Simulation summary

Within r2SCAN+rVV10, Na3CrTi2Te6 (space group C2/m) is found to have a local magnetic moment on Cr of 3.25 Bohr magnetons and a local magnetic moment on Ti of 0.91 Bohr magnetons.
Within r²SCAN, cubic EuPd$_{3}$ (space group No. 221) is found to have a volume dependence of the magnetic moment, ∂ln m/∂ln V of 0.11 and an inverse volume compressibility of 113 GPa.
tetragonal Cu$_{2}$GaNiS$_{4}$ (space group No. 121) was studied in r²SCAN, where its maximum spin moment within an atomic sphere equals 1.24 Bohr magnetons.
Within r²SCAN, Pd4Al3Ge (space group R3) is found to have a size of the Ge NMR quadrupolar coupling C$_{Q}$ of 25.7 MHz and a highest-frequency Ge NQR line of 4.29 MHz.
orthorhombic MnNpPb$_{2}$S$_{5}$ (space group No. 36) was studied in r²SCAN, where its mean Bader basin volume V$_{Bader}$ of Pb equals 25.0 Å^3, its mean Bader basin volume V$_{Bader}$ of Mn equals 13.0 Å^3, its mean Bader basin volume V$_{Bader}$ of Np equals 19.1 Å^3 and its mean Bader basin volume V$_{Bader}$ of S equals 28.2 Å^3.
Within r²SCAN, tetragonal ordered SrAg$_{2}$Sn$_{0.5}$Ge$_{1.5}$ (space group No. 115) is found to have an imaginary dielectric function ε$_{2}$ (interband only) at 0.5 eV of 65, an imaginary dielectric function ε$_{2}$ (interband only) at 0.75 eV of 38, an imaginary dielectric function ε$_{2}$ (interband only) at 1 eV of 35, an imaginary dielectric function ε$_{2}$ (interband only) at 1.25 eV of 18, an imaginary dielectric function ε$_{2}$ (interband only) at 1.5 eV of 10 and an imaginary dielectric function ε$_{2}$ (interband only) at 2 eV of 6.0.
orthorhombic Ca$_{3}$Sb$_{2}$ (space group No. 62) was studied in r2SCAN+rVV10, where its incompressibility equals 39 GPa.
tetragonal Ga$_{2}$Nb$_{2}$V (space group No. 127) was studied in r²SCAN, where its mean interband ε″ (800–2500 nm) equals 36.
Within r²SCAN, Ti3TaN (space group C2/m) is found to have a C46 of 11.2 GPa.
Within r²SCAN, hexagonal Al$_{9}$BaFe$_{2}$ (space group No. 191) is found to have a distance between the nearest iron and aluminum atoms of 2.30 Å and a distance between the nearest barium and aluminum atoms of 3.59 Å.
When Ca2FeAl2HSi4BO16 (P-1) is measured, the density is 3.324 g/cm³ (axinite, X-ray). Ca2FeAl2HSi4BO16 (space group P-1) was studied in r2SCAN+U, where its G-modulus equals 70.6 GPa, its Young's modulus of elasticity equals 178 GPa, its Poisson's ratio equals 0.26, its theoretical density equals 3.32 g/cc, its inverse volume compressibility equals 123 GPa and its elastic anisotropy (universal index) equals 0.19.
orthorhombic P$_{2}$Rb$_{2}$Ti (space group No. 72) was studied in r2SCAN+rVV10 shifted to the HSE06 gap, where its refractive index n along [100] at λ = 589 nm equals 2.85, its RI at 589 nm (along b) equals 2.67 and its refractive index n in the crystallographic c direction at λ = 589 nm equals 1.75.